crystal & case & theory & remark & binding energy with respect to a gas-phase OH radical, positive when bound, with charge q = 0 before and after [eV] \\
\hline
As dangling bond (backed by one As, one Ga and one In) with added OH near the interface of Al2O3 on As-terminated In0.5Ga0.5As(001) & interface 1 (Al₂O₃ on the upper As-terminated In₀.₅Ga₀.₅As(001) face), 0.9 Å into the In₀.₅Ga₀.₅As & DFT (r2SCAN) & one site in one model; the carrier is trapped on other atoms nearby; the site was built around H, so may be tight; a lower structure may be missing; the passivant also bonds to other atoms; a nearby site is lower; a lower state of another sort isn't counted; not checked against measurements & 3.54 \\